Simulation summary

PBEsol on HSE06 geometries predicts that Y on La's site next to Y on La's site in hexagonal La2O3 in P-3m1 (charge -1, spin 1/2, about C1 symmetry, nucleus: La with 7 O at 2.36 to 2.89 Å, 3.73 Å from the atom with the most spin) (remark: the defect's images may have set the spin's place; the isotropic part lacks core polarization) has a ¹³⁹La isotropic hyperfine coupling constant of -6.06 MHz and an anisotropic HF constant b of ¹³⁹La (defined by A∥ = a + 2b) of 3.42 MHz.